Computed values

We ran DFT-r2SCAN on CsTaF6 (R-3) and found that its E_f is -3.5 eV atom⁻¹.
When LaAs2 (P-1) is calculated with DFT-r2SCAN, the E_f is -1.2 eV atom⁻¹.
We ran r2SCAN+rVV10 on Cs2PtI2Cl4 (I4/mmm) and found that its E_f is -1.4 eV atom⁻¹.
When Lu3O4F (C2/c) is calculated with DFT-r2SCAN, the E_f is -3.8 eV atom⁻¹.
When Sc2Co2Pb (P4/mbm) (ISPIN = 1) is calculated with DFT-r2SCAN, the E_f is -0.1 eV atom⁻¹.
When Mg2Ni3Si Laves phase is calculated with DFT-r2SCAN, the E_f is -0.4 eV atom⁻¹.
When Mn4BiSb3 (Pmm2) is calculated with DFT-r2SCAN, the E_f is -0.2 eV atom⁻¹.
We ran DFT-r2SCAN on TmBiO3 (R-3) and found that its E_f is -2.6 eV atom⁻¹.
When CoOF (P2_12_12_1) is calculated with r2SCAN+U, the E_f is -1.5 eV atom⁻¹.
We ran r2SCAN+U on Fr2KMnO4 (P2_1/m) and found that its E_f is -1.8 eV atom⁻¹.
We ran DFT-r2SCAN on Tl5OsO6 (C2/m) and found that its E_f is -0.9 eV atom⁻¹.
When Si(CN)Br3 (R3m) is calculated with r2SCAN+D4, the E_f is -0.4 eV atom⁻¹.
When LiMnAs (P4/nmm) is calculated with DFT-r2SCAN, the E_f is -0.7 eV atom⁻¹.
We ran HSE06+D3 on NaBiS2 (C2) and found that its E_f is -0.9 eV atom⁻¹.
We ran HSEsol on AcP (Fm-3m) and found that its E_f is -1.7 eV atom⁻¹.
When KCd2Zn2Sb3 (P6_3/mmc) is calculated with r2SCAN+rVV10, the E_f is -0.2 eV atom⁻¹.
When KB2PO6 (Ama2) is calculated with DFT-r2SCAN, the E_f is -2.5 eV atom⁻¹.
We ran DFT-PBE on Rb3Ca2H6 (I4/mmm) and found that its E_f is -0.3 eV atom⁻¹.
We ran DFT-r2SCAN on LuHfNbO6 (P1) and found that its E_f is -3.5 eV atom⁻¹.
When Ir2MnSn (Fm-3m) is calculated with DFT-r2SCAN, the E_f is -0.3 eV atom⁻¹.
We ran r2SCAN+rVV10 on KAg3Te3 (Fmmm) and found that its E_f is -0.3 eV atom⁻¹.
When CaZnOS (P3m1) is calculated with r2SCANh, the E_f is -2.1 eV atom⁻¹.
We ran r2SCAN+rVV10 on AgBrCl (C2/m) and found that its E_f is -0.4 eV atom⁻¹.
When Cs2Co2O5 (Cmcm) is calculated with r2SCAN+U, the E_f is -1.2 eV atom⁻¹.